Calculated properties

1. Sn2Pb19S15Se6 in Cm, No. 8, distant dopant pair: HISS calculated maximum gap around the Fermi energy 0.664 eV, calculated energy gap between occupied and unoccupied states 0.664 eV
2. (11-20)-oriented Hf3N4 surface in R-3m, No. 166, 6.8 Å thick film: DFT-HSE06 γ_surf 2.2 J m-2
3. Na2PbMnCl6 in R3, No. 146, chlorine-site bromine (BrCl) (site 1 of 2), 1 out of 24: DFT-r2SCAN total magnetic moment per cell 20 μ_B, maximum spin magnetic moment on a single atom 4.569 μ_B
4. NbV2S6 in P-31m, No. 162: LDA+SOC (remark: doubtful: it includes the strain energy of another functional's geometry) E_mix (ref. VS2 and NbS2, both P-3m1) 28.63 meV per atom
5. MnGaGe in P4/nmm: DFT-PBEsol length of lattice vector a 3.878 angstrom, c 5.753 angstrom [measured: a = 3.963, c = 5.895 Å (Cu2Sb type)]
6. (110)-oriented Ti5Ru3 surface in P4/mmm, No. 123, 4.3 Å thick film: DFT (LDA) (remark: doubtful: it includes the strain energy of another functional's geometry) γ_surf 2.6 J m-2
7. (001)-oriented MgFe4Sn6 surface in I-42m, No. 121, 9.5 Å thick film: DFT-r2SCAN workfunction 4.5 eV
8. Cd2Zn4SeTe5 in P3m1, No. 156, neutral native tellurium interstitial (Te(i)), periodic cell with 36 atoms: DFT-PBEsol maximum displacement of a host atom from its unrelaxed position 1.295 angstrom
9. Si4SeS3 in C2, No. 5: r²SCAN+rVV10 formation energy -0.4 eV/atom
10. Ge3Si11C2 in P1, No. 1, neutral silicon monovacancy (VSi) (site 9 of 11), 32-atom simulation cell, with respect to the elemental phases: SevenNet-0 (machine-learned potential) E_f 0.7 eV
11. Mg4Zn4S7Se in Pm, No. 6, neutral sulfur monovacancy (VS) (site 7 of 7), periodic cell with 32 atoms: DFT-HSE06 calculated maximum gap around the Fermi energy 2.024 eV, calculated energy gap between occupied and unoccupied states 2.024 eV
12. Y8Te in P-62m: r²SCAN+rVV10 electronic density of states near the Fermi level (within about 0.4 eV) 1.123 states/eV per atom
13. TiVCl6 in C2/m, No. 12, vanadium-site manganese (Mn(V)), 1 out of 4: rVV10 total magnetic moment per cell 2 μ_B, maximum spin magnetic moment on a single atom 4.314 μ_B
14. (101)-oriented EuCo2P2 surface in I4/mmm, No. 139, 10.6 Å thick film: DFT-PBEsol γ_surf 1.5 J m-2
15. VAu6Ag in P4/mmm, No. 123, neutral gold monovacancy (v(Au)) (next to 8 Au and 4 V), 32-atom simulation cell, with respect to the elemental phases: r²SCAN+rVV10 (remark: doubtful: it includes the strain energy of another functional's geometry) E_f 1.1 eV
16. TaRh2 in Cmmm, (010) surface, 6.0 Å film: optB88-vdW electronic density of states near the Fermi level (within about 0.2 eV) 0.637 states/eV per atom
17. Ge4Si9C in Cm, No. 8, neutral silicon monovacancy (VSi) (site 9 of 9), 28-atom simulation cell, with respect to the elemental phases: DFT-r2SCAN (remark: doubtful: it includes the strain energy of another functional's geometry) E_f 3.3 eV
18. half-Heusler ZrPdGe, zirconium-site hafnium (HfZr), 1 out of 8: MS2 (remark: doubtful: it includes the strain energy of another functional's geometry) substitutional energy 0.2 eV
19. Au13Cu3 in Amm2, neutral Au vacancy (site 6 of 7), 32-atom cell, Cu-rich: MACE-MPA-0 (machine-learned potential) E_f 0.6 eV
20. Ge5Si in P21, No. 4: DFT-r2SCAN hole effective mass (harmonic mean over directions) 0.287 m_e
21. (101)-oriented Ba4SnP surface in P4/mmm, No. 123, 18.2 Å thick film: DFT-HSE06 calculated band-gap energy 0.0 eV
22. TiSn2PtSe8 in P2/m, No. 10, neutral platinum on the selenium site (PtSe) (next to 2 Sn and 1 Ti), periodic cell with 24 atoms: rVV10 electronic density of states near the Fermi level (within about 0.4 eV) 0.325 states/eV per atom
23. V3Se4 in C2/m, (010) surface, 8.3 Å film: DFT-r2SCAN (remark: not the ground state; doubtful: this method may have relaxed the cell to another structure than the given one) γ_surf 0.9 J m-2
24. ScIn2N3 in Immm: r²SCAN+rVV10 calculated maximum gap around the Fermi energy 1.279 eV, calculated energy gap between occupied and unoccupied states 1.279 eV